{"formula": "CaSc7V7O28(SO4)", "sg": "#23", "xc": "HSE", "net moment [μB/atom]": 0.0}